Simulation summary

PBEsol gives Hf2ZrTiN2 (Amm2) a bulk elastic modulus of 202 GPa.